First-principles data

DFT-r2SCAN predicts that La3Lu2Al3O12 (Ia-3d) has a bulk modulus of 151 GPa.
r²SCAN+rVV10 predicts that trigonal Hf2TaSe6 (P-31m) has a bulk modulus of 39 GPa.
DFT-r2SCAN predicts that rhombohedral Ca3PtO6 (R-3) has a bulk modulus of 112 GPa.
DFT-r2SCAN gives hexagonal Ti2Sn (P63/mmc) a bulk modulus of 122 GPa.
r²SCAN+U predicts that monoclinic Sr9Fe5WO21 (Cm) has a bulk modulus of 137 GPa.
r²SCAN+U gives orthorhombic LiFeCrO4 (Pnma) a bulk modulus of 113 GPa.
DFT-r2SCAN gives V3GaC (Cmcm) a bulk modulus of 195 GPa.
DFT-r2SCAN predicts that MgTaCN (P4/mmm) has a bulk modulus of 260 GPa.
DFT-r2SCAN gives monoclinic FeNiSi2 (P21) a bulk modulus of 203 GPa.
DFT-r2SCAN predicts that GaAlO3 (P21/m) has a bulk modulus of 192 GPa.
DFT-r2SCAN predicts that RbHf9N10 (P63/mmc) has a bulk modulus of 216 GPa.
DFT-r2SCAN predicts that CsAlGeO4 (Pma2) has a bulk modulus of 49 GPa.
DFT-r2SCAN gives tetragonal Rh3InAl2 (P4/mmm) a bulk modulus of 195 GPa.
DFT-r2SCAN gives cubic HfOsIrAl (F-43m) a bulk modulus of 243 GPa.
r²SCAN+rVV10 gives MgScInSe4 (Imma) a bulk modulus of 63 GPa.
DFT-r2SCAN predicts that tetragonal Hf2NiRuSb2 (I-42d) has a bulk modulus of 148 GPa.